Computed values

At the transition-state theory on HSE06-D3(BJ)//r2SCAN+rVV10 level, the reaction C2H3O2* + NH3 → AcOH + NH2* at a full inhibitor layer of acetic acid (bound by AcOH + OH* → C2H3O2* + H2O; 3.4 per nm²) on amorphous SiO2 with 4.1 OH per nm² (1.45 nm² cell, gas at 10 Pa) (remark: r2SCAN+rVV10 missed its lab check on layers' densities and losses; a higher saddle may lie on the way; one patch of a glass that a learned potential made; the loss may only thin the layer; the slab has a lower form) shows a log10 of the net rate per site in s⁻¹ at 150 °C, ignoring competing reactions of -4.0, a log10 of the net rate per site in s⁻¹ at 250 °C, ignoring competing reactions of -3.2, a log10 of the net rate per site in s⁻¹ at 350 °C, ignoring competing reactions of -2.7 and a log10 of the net rate per site in s⁻¹ at 450 °C, ignoring competing reactions of -2.3.
At the ωB97M-V/SMD//B3LYP-D4 with no outer waters level, [Zr(HPO₄)(OH)₂(H₂O)₃] (solvent: water) (pentagonal bipyramidal, singlet, ligand bound by 2 phosphoryl O, protonated at phosphoryl O; ligand, in any protonation state: phosphate) shows an energy of the highest occupied molecular orbital of -10.446 eV, a lowest unoccupied MO energy (orbital may be spatially diffuse) of 0.505 eV, a solvation free energy (continuum model) of -328.6 kJ mol⁻¹ and a dipole moment of 25.73 D.
According to RPBE on rescaled r2SCAN geometries, a substrate-free layer, 0.31 nm thick, parallel to the (010) plane of RhSi in Pnma, No. 62 (2 monolayers) has a density of states at the Fermi level of 0.563 states/(eV atom).
According to r2SCAN+rVV10, hydroxylated anatase TiO₂(001) with 4.7 × 10¹⁴ terminal OH cm⁻² and 6.2 × 10¹⁴ adsorbed HCl cm⁻² (periodic surface cell, 1.28 nm² in area) (remark: from a provisional projection) has a mean ICOHP of the intact O–Ti back bonds before modification, for surface O bonded to 1 H of the added atoms of -6.20 eV and a ⟨ICOHP⟩ of intact O–Ti backbonds, after modification, surface O with 1 added H of -3.69 eV.
According to DFT-r2SCAN, oxygen vacancy with incorporated nitrogen near the interface between amorphous Al₂O₃ and the amorphous InGaZnO₄ beneath it (2.4 Å deep in a-InGaZnO₄, measured from interface 1) (remark: one site in one model; the glass itself may hold the carrier; a nearby site is lower; a lower state of another sort isn't counted; includes a wider rearrangement of the stack; the same calculation in HSE06 missed its lab check) has a Fermi level above the amorphous InGaZnO₄ VBM at which charge states +2 and +1 have equal formation energy of 0.83 eV.
At the r2SCAN on r2SCAN+rVV10 geometries level, an S atom (bonded to H and C, and to Ru of the surface; donating an H bond to O) of intact adsorbed BuSH on Ru(0001) surface with a 1/4 ML p(2×2) oxygen adlayer in hcp hollow sites (θ = 0.99 nm⁻²) shows a ground-state q_Bader(S) of 0.00 e, an atoms-in-molecules (AIM) charge on S with the core vacancy present and its charge counted of -0.13 e and a screening electrons gained by the adsorbate with the core hole (Bader count, which overstates charge transfer) of 0.62.
At the transition-state theory on HSE06-D3(BJ)//r2SCAN+rVV10 with a ωB97M-V cluster correction level, the reaction Si2H6(g) → Si2H5* + H* (dissociative adsorption) at the two atoms of one dimer (bare Si and bare Si) on Si(001)-(2×1):Cl surface, apart from the reacting sites (slab model with a 2.36 nm² lateral cell) (remark: r2SCAN+rVV10 missed its lab check on barriers) shows a log10 of the rate in s⁻¹ per unoccupied site for gas-phase reactant at 1 Torr crossing the barrier at 400 °C of 4.1, a log10 of the rate in s⁻¹ per unoccupied site for gas-phase reactant at 1 Torr crossing the barrier at 600 °C of 3.6, a log10 of the rate in s⁻¹ per unoccupied site for gas-phase reactant at 1 Torr crossing the barrier at 800 °C of 3.3, a log10 of the rate in s⁻¹ per unoccupied site for gas-phase reactant at 1 Torr crossing the barrier at 1000 °C of 3.1, a log k (base 10, s⁻¹) referenced to the adsorbed state, T = 400 °C of 9.9 and a log k (base 10, s⁻¹) referenced to the adsorbed state, T = 600 °C of 10.4.
At the PBEsol + Boltzmann transport level, F adatom on fcc Al(111), one per surface cell (simulation cell covering 111 Å² of surface) (remark: the same calculation in r2SCAN missed its lab check) shows a diffusivity of surface scattering, 1 - p (0 if perfectly specular) of 0.502, a thickness-normalized surface resistivity contribution, Δρ·t per surface, thick film of 4.48 μΩ cm nm, an effective diffuse-scattering area per defect of 1.3 Å² and a Δ(ρt) relative to the clean surface, per defect per nm² of 0.12 μΩ cm nm.
According to DFT-HSE06, As_Si–v_Si in 4H-SiC (4H polytype, charge -2, spin 1/2, on the quasi-cubic site of Si and the quasi-cubic site of Si, about C1 symmetry, nucleus: As with 4 C at 1.81 to 1.96 Å, part of the defect, 4.87 Å from the atom with the most spin) (remark: the isotropic part lacks core polarization; in a test radical the isotropic part was over 25% off the all-electron value) has an isotropic part of the ⁷⁵As hyperfine interaction of 3.06 MHz and a ⁷⁵As anisotropic hyperfine constant b (A∥ = a + 2b) of 0.72 MHz.
According to r2SCAN on r2SCAN+rVV10 geometries, an Al atom (in C3H11AlN; bonded to 2 H and N, and to 3 Cu of the surface) of reacted AlH3(NMe3) (split into C3H11AlN (on Cu) and H (on Cu)) on clean Cu(111) surface (θ = 1.14 nm⁻²) (remark: other products may be lower) has a ground-state q_Bader(Al) of 2.01 e, an atoms-in-molecules (AIM) charge on Al with the core vacancy present and its charge counted of 1.29 e and a screening electrons gained by the adsorbate with the core hole (Bader count, which overstates charge transfer) of 1.36.
At the optB88-vdW//rev-vdW-DF2 level, the reaction cyclo[C(CH2CH3)CH2CH2CHCH]* → EtCpH* + H* on Si-terminated NiSi2(111) (EtCpH: 1-ethylcyclopentadiene) (remark: the same calculation in rev-vdW-DF2 missed its lab check; the barrier may be too low, as DFT didn't follow the whole path) shows an activation energy from the adsorbed reactant of 1.20 eV.
According to DFT-r2SCAN, an O atom (bonded to 2 Ga and 2 Zn; 3.27 Å from the defect) at an O vacancy holding one H (charge -1; as H on metal; the missing O was bonded to 2 In, 1 Ga and 1 Zn; nearest metals In at 1.3 Å, In at 2.1 Å, Ga at 2.3 Å, Zn at 2.7 Å and Ga at 3.4 Å) in amorphous InGaZnO4 (cooled at 3 K/ps) (remark: such values missed their lab check; a learned potential made the glass; metals trap two of the electrons, and in HSE06 such forms are almost never as stable as charge +1) has a ¹⁷O QCC (C_Q) of 2.65 MHz and a quadrupolar asymmetry of 0.64.